DFT-PBEsol run on Hf2Ge (I4/mcm), W on the Ge site, substitution level 1/8 finished: substitutional energy = 3.48 eV
DFT-PBEsol run on Pt3TiCa2Si4 (C222), Co on the Pt site (4-fold site), substitution level 1/9 finished: substitutional energy = 1.76 eV
r2SCAN+rVV10 run on ScNi4As2 (P42/mnm), Zr substituting for Sc, 1 in 4 finished: substitutional energy = 0.24 eV
rMS-RPBEl run on K2RbP (Fm-3m), As on the P site, substitution level 1/8 finished: substitutional energy = -0.45 eV
DFT-PBEsol run on Ni4Pd4Pt (I4/mmm), Co on the Ni site, substitution level 1/12 finished: substitutional energy = -0.01 eV
DFT-r2SCAN run on Rh5Mg2B2Ge (P4/mbm), Al on the Ge site, substitution level 1/4 finished: substitutional energy = -0.94 eV
WC run on PtCuF6 (R-3), Rh on the Pt site, substitution level 1/4 (remark: doubtful: it includes the strain energy of another functional's geometry) finished: substitutional energy = -1.04 eV
DFT-PBEsol run on SrCsN9 (C2/c), S on the N site (site 2 of 5), substitution level 1/36 finished: substitutional energy = 1.06 eV
OFR2 run on AlGa3Se4 (P3m1), I on the Se site (site 5 of 8), substitution level 1/24 (remark: doubtful: it includes the strain energy of another functional's geometry) finished: substitutional energy = 1.69 eV
DFT-r2SCAN run on delafossite silver indium oxide, Cd on the In site, substitution level 1/7 finished: substitutional energy = 2.57 eV
SOGGA11 run on GaCdSbSe (R3m), Te on the Sb site, substitution level 1/13 (remark: doubtful) finished: substitutional energy = -0.07 eV
DFT (LDA) run on VIr3 (Pm-3m), W substituting for V, 1 in 8 (remark: doubtful: it includes the strain energy of another functional's geometry) finished: substitutional energy = 0.66 eV
DFT-r2SCAN run on AlIn2Sb3 (Cmc2_1), Ge on the Al site, substitution level 1/4 (remark: doubtful: it includes the strain energy of another functional's geometry) finished: substitutional energy = 0.33 eV
DFT-PBEsol run on Sn2Zr6O (P4/mnc), Hf on the Zr site (13-fold site), substitution level 1/24 finished: substitutional energy = 0.28 eV
DFT-PBEsol run on AlCu2BSe4 (I-4), Ni on the B site, substitution level 1/4 (remark: doubtful) finished: substitutional energy = 0.20 eV
PET-OMAD-S (machine-learned potential) run on Sn2LaSb (P4/mmm), As on the Sb site, substitution level 1/8 finished: substitutional energy = -0.13 eV